First-principles data

1. amorphous InGaZnO4 with a low mass density of 4.75 g cm⁻³, O atom (bonded to 1 In, 1 Ga and 1 Zn; 3.70 Å from the defect) at an O vacancy (charge 0; the missing O was bonded to 3 In; nearest metals In at 1.8 Å, In at 1.9 Å, In at 2.3 Å, Ga at 3.2 Å and Zn at 3.6 Å): HSE06 on r2SCAN geometries (remark: such values missed their lab check; a learned potential made the glass) electric quadrupole coupling constant C_Q of the O-17 nucleus 3.96 MHz